Computed values

YScC₃N₆ in #8 by TASK => calculated bandgap energy 3.14 eV
HfSSe, isolated sheet by DFT (PBEsol) => calculated bandgap energy 0.84 eV
zirconium trisulphide in #11, -0.75% [001] uniaxial strain by DFT-LDA => calculated bandgap energy 0.93 eV [measured: unstrained ZrS3 (monoclinic, P21/m): optical gap = 2.17 eV (single crystal, optical transmission)]
Ag2TeBr6 in R-3, R-3 order with 67% unlike pairs by DFT-LDA => calculated bandgap energy 1.58 eV
GaSBr in Amm2 by HSEsol => calculated bandgap energy 3.33 eV
RbNa₂Ag₃P₂ in #166 by DFT (r2SCAN) => calculated bandgap energy 0.89 eV
Ag₃AsS₃Te in #160 by DFT (PBEsol) => calculated bandgap energy 0.37 eV
VPdAu in #47 by DFT (r2SCAN) => calculated bandgap energy 0.00 eV